Computed values

| Crystal | Symmetry | Method | m_e* [mₑ] |
|---|---|---|---|
| Na2CrTi2Se6 | P-1 | r²SCAN | 2.00 |
| Ga4Se3S | P6_3mc | r2SCAN+rVV10 | 0.42 |
| Rb2CuClF3 | Aea2 | r²SCAN | 17.00 |
| Na3Fe5O9 | C2/c | r2SCAN+U | 38.00 |
| C12H18O2 | P-1 | r2SCAN+rVV10 | 5.30 |
| CsMnNpS3 | P2_1/m | r2SCAN+rVV10 | 1.80 |
| AgAuP3 | C2/m | r²SCAN | 0.22 |
| BaAsSe3 | P2_1/c | r2SCAN+rVV10 | 2.50 |